Computed values

- MgTiCuIn(110) [P4mm, no. 99], 10.7 Å thick layer: r²SCAN work function 4.1 eV
- Zr5Ti2N7 [R-3m, no. 166]: SevenNet-0 (machine-learned potential) bulk elastic modulus 260 GPa
- TiW7 [P4/mmm, no. 123], Hf substitutional on Ti, sublattice concentration 1/4: r2SCAN+SOC substitution energy E_sub 0.6 eV
- Ti4TaC4 [I4/m, no. 87], neutral C self-interstitial, supercell of 36 atoms: r²SCAN near-Fermi-level density of states (DOS, window half-width ≈ 0.4 eV) 0.288 states/eV per atom
- Mg2Zn3Ga4 [Fmmm, no. 69], Cd substitutional on Ga, sublattice concentration 1/16: PBEsol substitution energy E_sub 0.1 eV
- InGa4P4As [R3m]: PBEsol bulk elastic modulus 77 GPa
- Hf3Co7Ni2 [C2/m, no. 12], Ru substitutional on Ni, sublattice concentration 1/6: PBEsol (remark: doubtful: two programs disagree under PBEsol) total magnetic moment per cell 0.360 Bohr magnetons, maximum local spin moment 0.413 Bohr magnetons
- Ta4WRu [P4/mmm, no. 123]: r2SCAN+SOC theoretical bandgap 0.0 eV
- Ta6Nb6PdPt3 [R3, no. 146]: r²SCAN near-Fermi-level density of states (DOS, window half-width ≈ 0.4 eV) 0.972 states/eV per atom, mixing energy relative to Ta3Nb3Pt2 and Ta3Nb3Pd2 in the R32 structure 0.011 meV/atom
- Sr3CaZr4O12 [Pm, no. 6]: MS0 (remark: doubtful) harmonic average of the effective mass of holes over crystal directions 4.204 m_e
- NbSn3S8 [P3m1], Br substituting for S (site 3 of 8), 1 in 24: PET-MAD-S 1.6 (machine-learned potential) (remark: doubtful: it includes the strain energy of another functional's geometry) substitution energy E_sub -0.1 eV
- Zr6GaBi2 [P-62m, no. 189]: MS1 ΔHf -0.5 eV per atom
- Rb2TcBr2I4 [C2/m], (001) surface, 18.9 Å film: HSE06 theoretical bandgap 0.0 eV
- Y4RuSe3 [Cmmm, no. 65]: r²SCAN a-axis lattice constant 8.529 Å, unit-cell parameter b 11.58 Å, unit-cell parameter c 3.963 Å, ρ 5.887 g/cc, mean NN distance 2.778 Å, avg. distance from Ru to its 6 NNs 2.761 Å
- MgHfAl2 [P4/mmm], Ag substituting for Mg, 1 in 8: AM05 near-Fermi-level density of states (DOS, window half-width ≈ 0.4 eV) 0.328 states/eV per atom
- La3MnAlS7 [P63]: TASK (remark: not the ground state) maximum local spin moment 4.488 Bohr magnetons